DFT results

compound & symmetry & functional & result \\
\hline
hexagonal BaNiCuSi (barium nickel copper silicide) & P63mc & r2SCAN & unscreened Drude plasma energy 4.68 eV; lowest unscreened intraband plasma energy over electric-field directions 1.51 eV; lowest plasmon frequency 11.05 eV; localised surface plasmon Q factor (−ε_1/ε_2) for 633 nm light 0.35; α_s (opaque sample) 44 %; visible light transmission (VLT) through a 10 nm film 45 % \\
tetragonal LaMg2Zn4 intermetallic & I4/mmm & r2SCAN & unscreened Drude plasma energy 4.30 eV; lowest unscreened intraband plasma energy over electric-field directions 3.97 eV; lowest plasmon frequency 11.76 eV; localised surface plasmon Q factor (−ε_1/ε_2) for 633 nm light 0.55; α_s (opaque sample) 30 %; visible light transmission (VLT) through a 10 nm film 14 % \\
HfZrRh & P4/nmm & r2SCAN & unscreened Drude plasma energy 4.06 eV; lowest unscreened intraband plasma energy over electric-field directions 3.30 eV; lowest plasmon frequency 13.43 eV; α_s (opaque sample) 41 %; visible light transmission (VLT) through a 10 nm film 18 %; spectral extent of optical hyperbolicity 0.00 eV \\
RhPtSb4 & P21/c & r2SCAN & unscreened Drude plasma energy 3.41 eV; lowest unscreened intraband plasma energy over electric-field directions 3.19 eV; lowest plasmon frequency 17.40 eV; α_s (opaque sample) 46 %; visible light transmission (VLT) through a 10 nm film 14 %; spectral extent of optical hyperbolicity 0.00 eV \\
tetragonal RhAu4Zn5 intermetallic & P4/mmm & r2SCAN & unscreened Drude plasma energy 7.12 eV; lowest unscreened intraband plasma energy over electric-field directions 6.26 eV; localised surface plasmon Q factor (−ε_1/ε_2) for 633 nm light 1.5; α_s (opaque sample) 22 %; visible light transmission (VLT) through a 10 nm film 32 %; spectral extent of optical hyperbolicity 0.00 eV \\
Ca3Rh2Cu & P4/mmm & r2SCAN & unscreened Drude plasma energy 4.63 eV; lowest unscreened intraband plasma energy over electric-field directions 3.97 eV; lowest plasmon frequency 9.96 eV; localised surface plasmon Q factor (−ε_1/ε_2) for 633 nm light 0.98; α_s (opaque sample) 32 %; visible light transmission (VLT) through a 10 nm film 39 % \\
Pt2AgSn & Fm-3m & r2SCAN & unscreened Drude plasma energy 7.86 eV; lowest plasmon frequency 16.77 eV; localised surface plasmon Q factor (−ε_1/ε_2) for 633 nm light 0.60; α_s (opaque sample) 32 %; visible light transmission (VLT) through a 10 nm film 46 %; average interband contribution to Im(ε) in the 800–2500 nm range 4.1 \\
C14 HfAl2 & - & r2SCAN & unscreened Drude plasma energy 2.38 eV; lowest unscreened intraband plasma energy over electric-field directions 2.26 eV; lowest plasmon frequency 17.35 eV; α_s (opaque sample) 41 %; visible light transmission (VLT) through a 10 nm film 17 %; spectral extent of optical hyperbolicity 0.00 eV \\
tetragonal LaMnCoC2 (lanthanum manganese cobalt carbide) & I-4m2 & r2SCAN & unscreened Drude plasma energy 2.40 eV; lowest unscreened intraband plasma energy over electric-field directions 1.56 eV; lowest plasmon frequency 11.73 eV; α_s (opaque sample) 47 %; visible light transmission (VLT) through a 10 nm film 28 %; spectral extent of optical hyperbolicity 0.00 eV \\
orthorhombic EuZrS3 (europium zirconium sulfide) & Pnma & r2SCAN & unscreened Drude plasma energy 0.48 eV; lowest unscreened intraband plasma energy over electric-field directions 0.14 eV; lowest plasmon frequency 17.93 eV; α_s (opaque sample) 74 %; visible light transmission (VLT) through a 10 nm film 72 %; spectral extent of optical hyperbolicity 0.00 eV \\
tetragonal La2Pd3PtZn4 intermetallic & P-4m2 & r2SCAN & unscreened Drude plasma energy 4.28 eV; lowest unscreened intraband plasma energy over electric-field directions 3.65 eV; lowest plasmon frequency 10.89 eV; localised surface plasmon Q factor (−ε_1/ε_2) for 633 nm light 0.41; α_s (opaque sample) 35 %; visible light transmission (VLT) through a 10 nm film 31 % \\
tetragonal ScPd7As2 (scandium palladium arsenide) & I4/mmm & r2SCAN & unscreened Drude plasma energy 4.02 eV; lowest unscreened intraband plasma energy over electric-field directions 3.89 eV; localised surface plasmon Q factor (−ε_1/ε_2) for 633 nm light 0.02; α_s (opaque sample) 44 %; visible light transmission (VLT) through a 10 nm film 21 %; spectral extent of optical hyperbolicity 0.00 eV \\
tetragonal TiAuZn6 intermetallic & P4/mmm & r2SCAN & unscreened Drude plasma energy 4.93 eV; lowest unscreened intraband plasma energy over electric-field directions 3.60 eV; lowest plasmon frequency 13.61 eV; α_s (opaque sample) 39 %; visible light transmission (VLT) through a 10 nm film 15 %; spectral extent of optical hyperbolicity 0.00 eV \\
cubic LaCu3Rh4O12 (lanthanum copper rhodium oxide) & Im-3 & r²SCAN+U & unscreened Drude plasma energy 1.56 eV; lowest plasmon frequency 23.50 eV; α_s (opaque sample) 68 %; visible light transmission (VLT) through a 10 nm film 37 %; average interband contribution to Im(ε) in the 800–2500 nm range 5.8 \\
monoclinic La6Sb3P2Te & C2/m & r²SCAN+rVV10 & unscreened Drude plasma energy 2.62 eV; lowest unscreened intraband plasma energy over electric-field directions 2.45 eV; lowest plasmon frequency 0.75 eV; onset of interband transitions 0.87 eV; above-plasmon transparency window width 0.13 eV; α_s (opaque sample) 66 % \\
tetragonal LaPd8Au4 intermetallic & I4/mmm & r2SCAN & unscreened Drude plasma energy 3.55 eV; lowest unscreened intraband plasma energy over electric-field directions 3.30 eV; lowest plasmon frequency 7.32 eV; localised surface plasmon Q factor (−ε_1/ε_2) for 633 nm light 0.03; α_s (opaque sample) 40 %; visible light transmission (VLT) through a 10 nm film 23 % \\